DFT results

We ran DFT (r2SCAN) on a S dopant on a N site in OsCd2C6N6 (space group P-31m, #162) (substituted fraction x = 1/18) and found that its net magnetic moment of the simulation cell (spin only) is 1 μ_B and its maximum atom-resolved spin moment is 0.332 μ_B. We ran r2SCAN+rVV10 on a neutral vacancy on the S sublattice (next to 1 Cr and 2 In) in a sheet of InCrS3 (20-atom supercell) and found that its net magnetic moment of the simulation cell (spin only) is 12 μ_B and its maximum atom-resolved spin moment is 2.928 μ_B. We ran r2SCAN+rVV10 on Mn substituting for Zn (site 1 of 2) in BeCd3Zn2Te6 (space group P1) (1 in 4) and found that its net magnetic moment of the simulation cell (spin only) is 5 μ_B and its maximum atom-resolved spin moment is 4.479 μ_B. We ran DFT (PBEsol) on Na6Np2O7N (space group Cmmm, #65) (near pair) and found that its net magnetic moment of the simulation cell (spin only) is 6 μ_B, its maximum atom-resolved spin moment is 1.586 μ_B and its defect–defect interaction energy (negative if attractive) is -0.021 eV.